Relaxed structures from a DFT study of a Si vacancy near the interface of HfO2 on Si(001)

They can include metastable forms and reference structures, such as a clean host or a free molecule. Learned potentials proposed many of the starting structures, and made any amorphous part.

A periodic cell (H4Hf39O90Si103, charge +4), relaxed in r2SCAN:
236
Lattice="10.8885 0 0 0 10.8885 0 -0.3885 -0.5417 31.6355" pbc="T T T"
O 1.735 9.582 0.035
O 6.686 9.629 0.206
Si 0.63 10.725 0.175
O 1.293 4.284 0.338
Si 7.309 8.147 0.264
Si 2.452 3.149 0.565
Si 0.025 5.293 0.631
Si 5.62 10.864 0.621
Si 5.928 4.909 0.71
Si 2.609 8.317 0.685
Si 7.615 3.179 0.779
Si 1.326 1.408 1.798
Si 1.109 6.985 1.899
Si 4.09 9.598 1.933
Si 6.858 1.349 2.026
Si 4.06 4.127 1.957
Si 9.413 4.103 1.962
Si 6.721 6.734 2.016
Si 2.662 0.054 3.232
Si 10.768 2.67 3.22
Si 2.609 5.566 3.225
Si 10.612 8.43 3.248
Si 5.373 2.705 3.346
Si 5.376 8.192 3.298
Si 8.283 10.769 3.292
Si 8.188 5.51 3.372
Si 1.28 4.1 4.527
Si 6.722 4.135 4.638
Si 3.969 6.851 4.632
Si 6.779 9.537 4.615
Si 1.245 9.61 4.59
Si 9.48 1.334 4.656
Si 3.979 1.387 4.657
Si 9.481 6.935 4.67
Si -0.053 5.471 5.931
Si -0.063 0.031 6.038
Si 5.368 0.008 5.958
Si 8.079 2.736 5.964
Si 2.61 2.773 5.965
Si 5.333 5.479 5.987
Si 2.597 8.214 5.958
Si 8.07 8.201 6.035
Si 1.271 1.419 7.342
Si 6.707 1.376 7.324
Si 3.971 4.112 7.336
Si 9.446 4.12 7.282
Si 1.27 6.824 7.327
Si 6.693 6.838 7.338
Si 3.982 9.551 7.303
Si 9.432 9.56 7.369
Si 2.627 0.027 8.662
Si 8.048 0.021 8.72
Si 5.331 2.731 8.688
Si 10.779 2.768 8.681
Si 2.614 5.464 8.715
Si 8.073 5.463 8.652
Si 5.314 8.184 8.683
Si 10.777 8.166 8.704
Si 3.945 1.373 10.035
Si 9.419 1.41 10.026
Si 6.707 4.122 9.994
Si 9.405 6.799 10.045
Si 6.652 9.538 10.048
Si 1.266 9.551 10.005
Si 1.234 4.1 10.061
Si 3.981 6.824 10.052
Si -0.091 0.036 11.36
Si 5.266 0 11.421
Si 2.585 2.713 11.433
Si 8.057 2.786 11.378
Si -0.129 5.448 11.445
Si 5.343 5.435 11.399
Si 7.984 8.125 11.398
Si 2.6 8.187 11.391
Si 6.61 1.467 12.637
Si 9.397 9.531 12.594
Si 3.977 4.073 12.735
Si 1.28 6.803 12.737
Si 1.223 1.359 12.807
Si 9.395 4.095 12.809
Si 6.656 6.76 12.819
Si 3.906 9.522 12.799
Si 8.016 0.072 13.853
Si -0.172 8.182 13.988
Si 2.673 5.44 14.133
Si 2.557 -0.009 14.218
Si -0.115 2.747 14.194
Si 5.304 2.728 14.169
Si 8.005 5.389 14.237
Si 5.226 8.102 14.166
Si 6.662 9.629 15.136
Si 9.245 1.365 15.33
Si 9.475 6.791 15.398
Si 3.973 1.336 15.544
Si 1.307 4.118 15.506
Si 1.137 9.447 15.454
Si 6.615 4.046 15.635
Si 3.932 6.758 15.663
Si 8.085 8.356 16.466
Si 10.315 -0.274 16.568
Si 0.342 5.9 16.746
Si 1.996 7.655 16.694
Si 5.545 -0.002 16.783
Si 7.686 2.314 16.846
Si 2.898 2.979 16.917
Si 5.141 5.219 17.124
O 9.156 9.495 17.173
O 6.632 1.118 17.328
O 6.923 7.648 17.29
O 4.017 4.039 17.548
O 4.965 9.887 17.935
O 10.551 0.43 18.023
H 8.371 2.847 18.044
H 2.166 8.085 18.095
O -0.024 5.41 18.225
O 2.34 2.312 18.285
O 5.726 5.758 18.543
Hf 5.942 7.974 19.062
Hf 9.198 10.212 19.306
O 7.697 8.947 19.371
Hf 0.963 1.375 19.464
O 3.871 7.845 19.549
O 1.621 10.262 19.509
Hf 3.617 9.955 19.69
O 10.541 2.816 19.77
O 8.525 6.123 19.803
O 8.043 0.869 19.854
O 4.285 1.013 19.915
O 5.938 2.981 19.973
Hf 10.06 4.832 19.955
Hf 3.913 3.127 20.199
O 10.093 8.704 20.258
Hf 6.79 4.92 20.429
O 2.437 4.502 20.461
O 8.461 3.744 20.635
O 5.452 9.671 20.574
Hf 6.203 0.847 20.743
O 10.448 0.348 20.774
O 6.486 7.115 20.768
O 4.771 5.011 21.028
O 2.054 1.925 21.062
Hf 3.274 6.554 21.104
Hf 8.375 7.817 21.155
Hf 9.158 1.979 21.363
Hf 0.806 9.523 21.446
O 0.304 5.237 21.515
O 1.468 7.597 21.556
O 2.894 10.032 21.612
O 7.587 9.849 21.854
O 7.251 1.912 22.138
O 4.047 2.803 22.22
Hf 1.597 3.758 22.256
O 4.352 7.618 22.284
O 9.081 6.283 22.375
O 10.61 2.78 22.547
O 6.853 4.891 22.466
O 5.214 0.398 22.613
Hf 3.178 0.834 22.706
Hf 5.659 9.03 22.693
O 10.099 8.671 22.79
O 2.986 5.363 22.901
Hf 0.101 6.713 22.971
Hf 4.979 4.454 23.199
O 7.379 7.925 23.247
O 0.98 -0.347 23.27
O 9.148 0.741 23.38
O 1.987 2.195 23.648
Hf 8.568 9.714 23.692
Hf 6.755 1.456 24.048
O 0.796 4.979 24.02
Hf 7.773 5.96 23.977
Hf 0.158 1.423 24.065
O 1.565 7.655 24.324
O 6.021 3.229 24.388
O 6.616 10.321 24.435
O 3.234 -0.292 24.451
O 5.645 5.949 24.457
O 4.904 8.541 24.681
O 9.862 6.607 24.805
Hf 2.554 5.901 24.898
O 3.613 4.15 25.059
O 8.488 4.372 25.163
Hf 1.59 9.531 25.17
O 5.066 1.319 25.53
O 0.192 2.795 25.522
O 7.959 1.474 25.736
Hf 10.442 4.729 25.723
O 8.809 9.554 25.682
O 0.678 0.343 25.788
O 7.557 6.951 25.845
Hf 4.768 10.245 25.785
Hf 5.567 7.19 26.027
Hf 4.291 2.925 26.413
O 1.341 5.528 26.492
O 3.572 6.739 26.46
Hf 9.313 7.687 26.522
O 0.268 8.663 26.715
O 3.031 9.373 26.675
Hf 7.7 3.276 26.784
O 5.831 4.159 26.874
O 6.157 9.152 26.981
Hf 7.963 -0.119 27.233
Hf 0.403 1.775 27.338
O 2.416 2.629 27.347
O 9.689 3.309 27.327
O 9.846 5.925 27.476
O 4.407 0.302 27.903
O 9.773 0.402 27.859
O 7.05 1.706 27.972
Hf 2.19 6.526 28.048
O 5.928 6.718 28.069
O 8.824 8.791 28.208
O 1.362 0.116 28.557
Hf -0.143 9.596 28.583
Hf 3.027 9.824 28.596
O 7.747 4.333 28.688
O 3.571 5.243 28.723
O 4.654 2.926 28.762
Hf 5.761 4.864 28.844
O 1.613 8.329 28.92
Hf 9.976 4.547 28.988
Hf 6.359 8.499 28.998
O 6.937 -0.45 29.092
O 0.431 2.881 29.105
Hf 5.584 1.133 29.228
Hf 2.41 3.548 29.157
O 1.091 5.264 29.16
O 4.474 8.722 29.439
O 7.29 7.237 30.42
O 10.19 10.11 30.559
O 2.727 2.376 30.755
O 5.415 4.833 30.814
O 4.828 0.287 30.941
O 9.738 5.086 30.906
H 7.496 2.273 30.97
H 2.863 7.007 31.221

A periodic cell (H4Hf39O90Si103, charge +1, net moment 1 μB), relaxed in r2SCAN:
236
Lattice="10.8885 0 0 0 10.8885 0 -0.3885 -0.5417 31.6355" pbc="T T T"
O 1.317 4.261 0.245
Si 2.553 3.21 0.548
Si 5.369 10.837 0.526
Si 0.069 5.276 0.608
Si 2.772 8.335 0.59
Si 7.687 8.725 0.623
Si 7.557 3.25 0.691
Si 5.991 5.086 0.703
Si 1.432 1.353 1.531
Si 6.647 1.417 1.833
Si 1.202 6.993 1.764
Si 9.422 4.065 1.885
Si 4.118 4.245 1.907
Si 6.863 6.882 1.936
Si 4.102 9.528 2.027
Si 8.084 10.637 2.809
Si 10.802 2.549 3.02
Si 2.631 0.047 3.155
Si 2.623 5.579 3.15
Si 10.775 8.223 3.245
Si 5.312 2.734 3.264
Si 8.18 5.49 3.296
Si 5.41 8.104 3.317
Si 9.408 1.156 4.331
Si 1.27 4.038 4.396
Si 6.799 9.541 4.504
Si 1.276 9.564 4.541
Si 3.966 1.365 4.584
Si 6.735 4.088 4.563
Si 3.97 6.796 4.617
Si 9.513 6.836 4.634
Si 8.111 2.615 5.785
Si 5.382 -0.021 5.87
Si 10.754 -0.022 5.876
Si 2.598 2.745 5.883
Si -0.033 5.377 5.877
Si 5.347 5.415 5.939
Si 2.622 8.184 5.925
Si 8.095 8.185 5.926
Si 6.73 1.337 7.24
Si 1.225 1.367 7.222
Si 9.446 4.009 7.186
Si 3.972 4.059 7.289
Si 1.282 6.769 7.271
Si 6.713 6.812 7.255
Si 4.012 9.523 7.253
Si 9.44 9.515 7.301
Si 8.084 5.401 8.547
Si 2.611 -0.003 8.564
Si 8.057 -0.023 8.649
Si 5.35 2.681 8.62
Si 10.779 2.705 8.614
Si -0.103 8.121 8.634
Si 5.338 8.145 8.625
Si 2.629 5.425 8.665
Si 6.722 4.083 9.94
Si 1.281 9.509 9.949
Si 3.947 1.323 9.972
Si 9.425 1.357 9.987
Si 1.239 4.049 10.009
Si 9.413 6.738 9.977
Si 4.002 6.786 10.014
Si 6.669 9.498 10.006
Si -0.075 -0.012 11.309
Si 8.068 2.747 11.322
Si 8.004 8.073 11.328
Si 2.619 8.157 11.341
Si 5.273 -0.038 11.36
Si 2.599 2.673 11.367
Si -0.118 5.406 11.382
Si 5.363 5.393 11.35
Si 6.624 1.427 12.61
Si 9.404 9.488 12.558
Si 3.986 4.03 12.704
Si 1.287 6.775 12.7
Si 1.244 1.319 12.77
Si 9.409 4.056 12.775
Si 6.673 6.724 12.784
Si 3.926 9.485 12.777
Si 8.022 0.028 13.787
Si -0.158 8.148 13.941
Si -0.087 2.714 14.149
Si 5.305 2.688 14.127
Si 2.683 5.407 14.073
Si 5.258 8.072 14.124
Si 2.578 -0.036 14.187
Si 8.032 5.361 14.191
Si 6.707 9.587 15.142
Si 9.272 1.306 15.281
Si 9.499 6.766 15.389
Si 1.147 9.416 15.431
Si 1.342 4.089 15.499
Si 3.99 1.298 15.571
Si 6.625 4.016 15.604
Si 3.952 6.714 15.625
Si 8.131 8.328 16.421
Si 10.337 10.587 16.558
Si 0.358 5.861 16.7
Si 2.012 7.609 16.651
Si 5.579 -0.028 16.754
Si 7.714 2.277 16.771
Si 2.925 2.958 16.894
Si 5.159 5.191 17.101
O 9.184 9.475 17.205
O 6.675 1.088 17.326
O 6.995 7.628 17.316
O 4.046 4.008 17.592
O 10.569 0.425 18.026
H 8.418 2.814 17.963
O 5.028 9.883 17.985
H 2.201 8.036 18.056
O -0.03 5.41 18.206
O 2.342 2.342 18.302
O 5.732 5.754 18.54
Hf 5.967 7.984 19
Hf 9.189 10.24 19.302
O 7.677 8.987 19.399
Hf 0.966 1.401 19.45
O 1.661 10.304 19.55
O 3.907 7.906 19.596
Hf 3.669 10.011 19.714
O 10.536 2.839 19.788
O 8.535 6.155 19.835
O 8.035 0.905 19.905
O 4.294 1.079 19.926
Hf 10.07 4.864 19.933
O 5.931 3.027 20.05
Hf 3.888 3.183 20.173
O 10.083 8.753 20.288
Hf 6.787 4.968 20.448
O 2.437 4.569 20.479
O 8.458 3.784 20.655
O 5.455 9.774 20.68
O 10.454 0.385 20.784
Hf 6.198 0.942 20.788
O 6.477 7.137 20.752
O 2.043 1.976 21.073
O 4.77 5.081 21.058
Hf 3.33 6.651 21.147
Hf 8.343 7.867 21.166
Hf 9.166 2.021 21.37
O 0.29 5.289 21.517
Hf 0.826 9.589 21.468
O 1.491 7.654 21.582
O 2.913 10.093 21.652
O 7.632 9.869 21.877
O 7.272 1.955 22.223
O 3.995 2.893 22.225
Hf 1.613 3.821 22.254
O 9.076 6.347 22.414
O 4.375 7.703 22.381
O 6.83 4.904 22.525
O -0.263 2.829 22.556
O 5.197 0.506 22.689
Hf 3.159 0.88 22.764
O 10.152 8.732 22.827
Hf 5.674 9.149 22.773
O 2.989 5.446 22.925
Hf 0.106 6.78 22.966
Hf 4.938 4.519 23.229
O 1.031 -0.255 23.293
O 7.365 7.965 23.265
O 9.195 0.773 23.4
O 1.997 2.276 23.683
Hf 8.602 9.763 23.715
O 0.806 5.077 24.034
Hf 7.747 6.019 23.992
Hf 0.172 1.476 24.052
Hf 6.744 1.463 24.119
O 1.577 7.763 24.372
O 6.701 10.354 24.367
O 5.805 3.177 24.466
O 5.636 6.013 24.528
O 3.244 -0.212 24.572
O 9.866 6.684 24.828
Hf 2.574 6.021 24.915
O 4.93 8.652 24.853
O 3.57 4.255 25.093
O 8.464 4.425 25.198
Hf 1.604 9.599 25.31
O 0.159 2.897 25.482
Hf 10.436 4.843 25.717
O 8.818 9.621 25.734
O 0.665 0.435 25.845
O 5.159 1.273 25.765
O 7.989 1.504 25.792
O 7.576 7.018 25.849
Hf 5.627 7.286 26.134
Hf 4.633 10.273 26.073
Hf 4.361 3.005 26.367
O 1.353 5.627 26.497
O 3.613 6.844 26.495
Hf 9.31 7.753 26.54
Hf 7.719 3.304 26.846
O 0.242 8.708 26.757
O 5.888 4.244 26.86
O 2.888 9.571 26.926
O 6.244 9.285 27.092
Hf 7.958 -0.107 27.321
Hf 0.354 1.932 27.26
O 2.411 2.591 27.313
O 9.714 3.385 27.326
O 9.852 5.993 27.494
O 9.888 0.403 27.959
O 7.038 1.71 28.023
O 4.364 0.237 28.124
Hf 2.253 6.584 28.06
O 6.161 6.8 28.204
O 8.798 8.828 28.271
O 4.678 2.938 28.679
O 7.78 4.335 28.705
O 3.635 5.249 28.664
Hf -0.179 9.539 28.689
Hf 5.798 4.928 28.847
O 1.625 8.323 28.898
Hf 10.044 4.607 29.006
O 0.467 2.912 29.073
Hf 2.459 3.57 29.116
O 1.149 5.292 29.148
Hf 3.14 9.774 29.132
O 6.94 -0.381 29.249
Hf 5.562 1.183 29.319
Hf 6.543 8.52 29.323
O 4.518 8.467 29.422
O 1.336 -0.01 29.646
O 4.383 0.032 30.746
O 2.874 2.504 30.725
O 10.337 9.586 30.686
H 7.343 2.367 30.844
O 5.464 4.958 30.776
O 7.777 7.721 30.775
O 9.769 5.098 30.885
Si 0.798 10.327 31.18
H 3.098 6.893 31.277
O 1.994 9.178 31.341
O 6.06 9.134 31.624

A periodic cell (H4Hf39O90Si103, charge +2), relaxed in r2SCAN:
236
Lattice="10.8885 0 0 0 10.8885 0 -0.3885 -0.5417 31.6355" pbc="T T T"
O 1.437 9.335 0.152
Si 0.51 10.626 0.237
O 1.164 4.12 0.303
Si 5.325 10.417 0.335
Si 2.362 3.027 0.508
Si 10.835 5.169 0.645
Si 7.448 3.116 0.673
Si 2.418 8.127 0.735
Si 5.788 4.922 0.85
Si 6.663 1.097 1.689
Si 1.275 1.3 1.8
Si 3.918 4.014 1.93
Si 9.29 3.966 1.909
Si 3.938 9.4 1.942
Si 1.016 6.78 1.988
Si 6.73 6.649 2.117
Si 8.143 10.674 3.147
Si 5.311 2.528 3.197
Si 10.684 2.567 3.185
Si 2.59 10.827 3.235
Si 2.541 5.424 3.275
Si 5.3 8.068 3.313
Si 10.554 8.287 3.251
Si 8.171 5.379 3.397
Si 1.194 3.974 4.544
Si 9.361 1.211 4.568
Si 3.934 1.285 4.619
Si 6.657 3.972 4.564
Si 1.175 9.482 4.585
Si 6.707 9.46 4.572
Si 3.906 6.731 4.651
Si 9.446 6.817 4.696
Si 5.321 -0.074 5.944
Si 8.017 2.623 5.931
Si 2.56 2.659 5.949
Si 10.732 -0.067 5.981
Si 5.288 5.336 5.952
Si 10.796 5.37 5.962
Si 2.543 8.111 5.964
Si 8.005 8.114 6.001
Si 1.201 1.308 7.311
Si 6.662 1.284 7.323
Si 3.922 4.007 7.33
Si 9.384 4.013 7.273
Si 6.641 6.73 7.304
Si 3.937 9.462 7.293
Si 1.231 6.731 7.35
Si 9.373 9.465 7.351
Si 2.577 -0.055 8.637
Si 8.03 5.383 8.63
Si 8.013 -0.064 8.709
Si 5.294 2.648 8.684
Si 10.74 2.679 8.66
Si 2.589 5.378 8.716
Si 5.277 8.091 8.658
Si 10.732 8.092 8.693
Si 3.904 1.288 10.029
Si 9.386 1.329 10.027
Si 6.676 4.051 9.994
Si 9.367 6.719 10.039
Si 1.235 9.474 10.004
Si 6.617 9.452 10.038
Si 1.198 4.016 10.056
Si 3.956 6.749 10.06
Si -0.108 -0.03 11.349
Si 5.244 -0.068 11.396
Si 2.561 2.648 11.411
Si 8.038 2.725 11.36
Si 5.328 5.373 11.395
Si 10.738 5.386 11.422
Si 2.582 8.128 11.382
Si 7.963 8.057 11.377
Si 6.594 1.407 12.632
Si 9.371 9.475 12.59
Si 3.953 4.014 12.734
Si 1.255 6.753 12.737
Si 1.211 1.301 12.807
Si 9.38 4.039 12.808
Si 6.64 6.707 12.823
Si 3.897 9.464 12.807
Si 8.004 0.028 13.808
Si 10.706 8.139 13.965
Si 5.288 2.681 14.14
Si 2.663 5.399 14.1
Si 2.559 -0.047 14.208
Si -0.109 2.707 14.176
Si 8.012 5.353 14.217
Si 5.236 8.067 14.155
Si 6.694 9.588 15.153
Si 9.249 1.309 15.299
Si 9.478 6.76 15.411
Si 1.132 9.41 15.442
Si 1.322 4.084 15.516
Si 3.974 1.3 15.572
Si 6.608 4.011 15.614
Si 3.931 6.713 15.646
Si 8.125 8.34 16.433
Si 10.332 10.595 16.558
Si 5.569 -0.011 16.747
Si 0.347 5.862 16.706
Si 1.991 7.608 16.665
Si 7.7 2.286 16.791
Si 2.922 2.966 16.892
Si 5.155 5.201 17.104
O 9.185 9.484 17.201
O 6.655 1.101 17.338
O 6.98 7.645 17.315
O 4.046 4.012 17.599
O 10.572 0.445 18.015
H 8.409 2.831 17.974
O 5.007 9.901 17.959
H 2.156 8.028 18.074
O -0.013 5.416 18.215
O 2.359 2.35 18.303
O 5.743 5.768 18.526
Hf 5.971 8.026 19.005
Hf 9.199 10.262 19.3
Hf 0.97 1.415 19.441
O 7.704 9.003 19.381
O 3.905 7.931 19.548
O 1.661 10.321 19.527
Hf 3.666 10.028 19.686
O 10.558 2.861 19.783
O 8.566 6.177 19.819
O 8.063 0.937 19.883
O 4.288 1.101 19.924
Hf 10.099 4.882 19.945
O 5.947 3.043 20.004
Hf 3.9 3.211 20.105
O 10.107 8.775 20.276
O 2.455 4.593 20.433
Hf 6.819 4.995 20.405
O 8.481 3.8 20.621
O 5.486 9.785 20.606
Hf 6.217 0.989 20.746
O 6.51 7.167 20.735
O 10.467 0.406 20.783
O 4.793 5.104 21
O 2.052 2 21.053
Hf 3.305 6.658 21.084
Hf 8.386 7.874 21.149
Hf 9.196 2.048 21.365
O 0.338 5.298 21.522
O 1.496 7.679 21.539
Hf 0.835 9.611 21.455
O 2.926 10.105 21.626
O 7.67 9.889 21.853
O 7.299 1.994 22.179
O 4.008 2.941 22.173
Hf 1.659 3.839 22.244
O 4.413 7.691 22.282
O 9.133 6.351 22.393
O 6.884 4.947 22.465
O 5.24 0.53 22.618
O -0.238 2.861 22.562
Hf 3.208 0.929 22.675
Hf 5.713 9.134 22.669
O 10.168 8.74 22.822
O 2.984 5.507 22.867
Hf 0.152 6.788 22.959
Hf 4.966 4.584 23.12
O 7.407 7.965 23.227
O 1.015 -0.228 23.277
O 9.185 0.823 23.437
O 2.043 2.289 23.666
Hf 8.623 9.781 23.695
Hf 7.845 6.009 23.981
Hf 0.207 1.533 24.085
Hf 6.822 1.508 24.092
O 0.846 5.074 24.055
O 1.61 7.788 24.311
O 5.855 3.243 24.378
O 6.694 10.383 24.355
O 3.282 -0.162 24.462
O 5.741 5.981 24.472
O 4.935 8.656 24.669
O 9.935 6.667 24.824
O 3.63 4.333 24.931
Hf 2.565 6.063 24.916
Hf 1.647 9.654 25.192
O 8.521 4.433 25.278
O 5.221 1.307 25.597
O 0.295 2.905 25.573
O 8.833 9.648 25.708
O 0.739 0.458 25.803
O 7.984 1.54 25.819
Hf 10.532 4.842 25.774
O 7.653 7.093 25.783
Hf 4.755 10.3 25.838
Hf 5.663 7.288 25.958
Hf 4.435 3.059 26.123
O 3.675 6.862 26.433
Hf 9.394 7.786 26.525
O 1.441 5.7 26.566
O 0.321 8.788 26.694
O 3.037 9.57 26.745
Hf 7.825 3.285 26.928
O 6.205 9.237 27.008
O 5.877 4.053 27.056
Hf 8.007 -0.134 27.335
Hf 0.487 1.847 27.37
O 2.764 2.763 27.368
O 9.809 3.399 27.413
O 9.922 6.031 27.514
O 9.832 0.528 27.862
O 6.079 6.692 27.899
O 4.495 0.419 28.001
O 7.128 1.668 28.114
Hf 2.497 6.728 28.145
O 8.913 8.906 28.206
O 1.433 0.239 28.542
Hf -0.051 9.696 28.578
O 7.859 4.343 28.769
O 3.806 5.32 28.766
Hf 3.115 9.986 28.763
Hf 10.253 4.683 29.011
Hf 5.968 4.972 28.973
O 4.235 8.291 28.975
Hf 6.23 8.433 28.994
O 1.622 8.489 28.982
O 0.671 3.027 29.05
Hf 2.664 3.63 29.17
O 1.33 5.406 29.205
O 6.906 10.346 29.25
Hf 5.674 1.165 29.364
O 4.983 3.086 29.449
O 7.135 6.901 30.158
O 10.23 10.225 30.524
O 4.371 -0.263 30.608
O 2.703 2.306 30.726
H 7.42 2.354 30.854
O 9.79 5.115 30.894
O 5.396 5.461 31.122
H 2.679 6.901 31.22
O 5.722 8.477 31.381
Si 6.33 6.895 31.553

A periodic cell (H4Hf39O90Si103), relaxed in r2SCAN:
236
Lattice="10.8885 0 0 0 10.8885 0 -0.3885 -0.5417 31.6355" pbc="T T T"
Si 7.349 8.156 0.296
O 6.724 9.634 0.256
O 1.32 4.285 0.381
Si 2.495 3.143 0.58
Si 5.967 4.901 0.733
Si 0.046 5.277 0.666
Si 2.361 8.467 0.714
Si 5.649 10.867 0.673
Si 7.635 3.151 0.834
Si 1.387 1.317 1.671
Si 4.038 9.596 1.902
Si 4.091 4.138 1.973
Si 9.447 4.067 1.997
Si 6.752 6.73 2.034
Si 1.073 6.99 1.956
Si 6.887 1.326 2.103
Si 2.702 0.109 3.237
Si 10.839 2.581 3.164
Si 2.608 5.556 3.246
Si 5.357 8.196 3.273
Si 10.594 8.421 3.322
Si 8.328 10.717 3.329
Si 5.392 2.713 3.384
Si 8.218 5.497 3.395
Si 1.289 4.054 4.523
Si 3.98 6.845 4.641
Si 6.773 9.52 4.623
Si 1.278 9.632 4.591
Si 9.516 1.325 4.657
Si 4.009 1.385 4.701
Si 6.747 4.134 4.669
Si 9.486 6.916 4.73
Si -0.028 5.438 5.947
Si 5.392 -0.001 5.985
Si 8.112 2.722 5.974
Si 2.625 2.765 5.991
Si 5.346 5.478 6.006
Si 2.614 8.217 5.964
Si -0.04 0.028 6.053
Si 8.058 8.188 6.061
Si 6.739 1.365 7.348
Si 9.467 4.101 7.311
Si 1.293 6.812 7.338
Si 3.999 9.543 7.329
Si 1.291 1.408 7.374
Si 3.989 4.105 7.362
Si 6.698 6.826 7.377
Si 9.447 9.548 7.38
Si 2.646 0.018 8.68
Si 8.075 0.008 8.737
Si 5.355 2.719 8.702
Si -0.09 2.754 8.705
Si 8.089 5.45 8.666
Si 2.635 5.459 8.733
Si -0.097 8.153 8.707
Si 5.324 8.175 8.71
Si 6.731 4.107 10.021
Si 1.286 9.535 10.024
Si 3.97 1.357 10.062
Si 9.441 1.393 10.059
Si 1.255 4.089 10.088
Si 4 6.813 10.089
Si 9.425 6.784 10.067
Si 6.673 9.527 10.075
Si -0.066 0.018 11.372
Si 5.29 -0.01 11.431
Si 2.607 2.703 11.437
Si 8.078 2.771 11.388
Si 5.367 5.42 11.414
Si 8.007 8.111 11.402
Si 2.617 8.18 11.406
Si -0.109 5.438 11.451
Si 9.412 9.522 12.616
Si 6.636 1.454 12.666
Si 1.249 1.345 12.827
Si 3.995 4.06 12.762
Si 9.416 4.081 12.829
Si 6.676 6.748 12.842
Si 1.292 6.801 12.762
Si 3.931 9.508 12.826
Si 8.032 0.061 13.834
Si -0.157 8.169 13.989
Si 2.689 5.434 14.121
Si 2.583 -0.017 14.226
Si -0.086 2.737 14.195
Si 5.315 2.711 14.168
Si 8.036 5.378 14.237
Si 5.256 8.095 14.169
Si 6.716 9.608 15.162
Si 9.274 1.335 15.325
Si 9.503 6.779 15.427
Si 1.345 4.109 15.528
Si 1.156 9.433 15.464
Si 3.997 1.316 15.589
Si 6.634 4.031 15.641
Si 3.954 6.739 15.667
Si 8.12 8.332 16.441
Si 10.334 10.594 16.566
Si 0.363 5.875 16.731
Si 2.009 7.626 16.685
Si 5.579 -0.015 16.761
Si 7.712 2.294 16.819
Si 2.923 2.966 16.902
Si 5.158 5.201 17.115
O 9.186 9.477 17.198
O 6.665 1.103 17.342
O 6.966 7.621 17.297
O 4.043 4.018 17.584
O 5.013 9.874 17.948
O 10.558 0.428 18.024
H 8.409 2.829 18.012
H 2.172 8.055 18.09
O -0.014 5.41 18.228
O 2.344 2.332 18.292
O 5.735 5.751 18.544
Hf 5.965 7.975 19.017
Hf 9.193 10.223 19.303
Hf 0.964 1.389 19.444
O 7.698 8.953 19.367
O 1.653 10.285 19.508
O 3.901 7.871 19.554
Hf 3.658 9.98 19.68
O 10.536 2.825 19.759
O 8.528 6.123 19.798
O 8.033 0.884 19.875
O 4.294 1.046 19.887
Hf 10.066 4.841 19.945
O 5.939 2.997 20.002
Hf 3.898 3.151 20.163
O 10.095 8.723 20.263
O 2.443 4.535 20.448
Hf 6.797 4.936 20.434
O 8.461 3.752 20.644
O 5.474 9.725 20.603
O 6.491 7.118 20.749
O 10.453 0.363 20.756
Hf 6.194 0.905 20.755
O 2.047 1.946 21.049
O 4.777 5.04 21.028
Hf 3.313 6.606 21.113
Hf 8.363 7.839 21.151
Hf 9.164 1.986 21.368
Hf 0.838 9.555 21.434
O 0.311 5.269 21.5
O 1.496 7.62 21.547
O 2.935 10.036 21.601
O 7.644 9.834 21.834
O 7.259 1.92 22.185
O 4.02 2.838 22.194
Hf 1.612 3.789 22.239
O 4.384 7.658 22.311
O 9.091 6.31 22.369
O -0.271 2.822 22.523
O 6.851 4.87 22.488
O 5.193 0.436 22.634
Hf 3.143 0.835 22.725
Hf 5.687 9.094 22.723
O 10.167 8.704 22.808
O 2.992 5.406 22.89
Hf 0.115 6.745 22.961
O 1.058 -0.238 23.182
Hf 4.952 4.479 23.191
O 7.393 7.934 23.237
O 9.204 0.749 23.342
O 2.002 2.255 23.646
Hf 8.611 9.74 23.687
Hf 0.176 1.458 24.039
O 0.81 5.011 24.009
Hf 7.787 5.975 23.971
Hf 6.729 1.443 24.088
O 1.582 7.704 24.315
O 6.701 10.323 24.347
O 5.845 3.173 24.425
O 5.658 5.971 24.448
O 3.22 -0.226 24.511
O 4.915 8.612 24.725
O 9.87 6.614 24.795
Hf 2.558 5.951 24.893
O 3.599 4.213 25.05
O 8.492 4.372 25.154
Hf 1.596 9.536 25.269
O 0.22 2.818 25.511
O 0.568 0.325 25.72
O 5.14 1.255 25.69
O 7.978 1.503 25.717
Hf 10.46 4.744 25.72
O 8.838 9.564 25.68
O 7.576 6.967 25.823
Hf 5.595 7.223 26.021
Hf 4.634 10.231 25.954
Hf 4.365 2.976 26.36
O 3.601 6.774 26.446
O 1.347 5.587 26.479
Hf 9.326 7.698 26.529
O 0.285 8.609 26.712
Hf 7.749 3.293 26.826
O 2.962 9.418 26.763
O 5.893 4.209 26.856
O 6.179 9.177 26.98
Hf 7.962 -0.108 27.225
Hf 0.438 1.756 27.328
O 2.469 2.65 27.301
O 9.727 3.337 27.327
O 9.846 5.929 27.473
O 9.734 0.446 27.898
O 7.076 1.722 27.965
Hf 2.231 6.588 28.036
O 4.378 0.258 28.061
O 5.99 6.731 28.051
O 8.812 8.805 28.194
O 1.323 0.126 28.324
Hf -0.131 9.622 28.587
O 4.696 2.96 28.705
O 7.776 4.336 28.709
O 3.617 5.294 28.72
Hf 5.789 4.885 28.85
O 1.634 8.329 28.922
Hf 10.043 4.559 28.998
Hf 6.404 8.507 29.005
Hf 2.996 9.889 28.975
O 6.962 -0.43 29.087
O 0.485 2.894 29.082
Hf 2.466 3.579 29.117
O 1.129 5.289 29.124
Hf 5.621 1.163 29.254
O 4.531 8.663 29.448
O 7.305 7.247 30.441
O -0.283 9.761 30.577
O 2.328 -0.495 30.789
O 2.806 2.513 30.755
O 5.472 4.795 30.82
O 9.786 5.063 30.916
O 5.009 0.352 30.997
H 7.519 2.243 31.024
H 2.606 7.211 31.204
Si 0.98 9.931 31.584
